HSE run on Sn3In3Au4 (space group P2/c) finished: calculated bandgap energy = 0.0 eV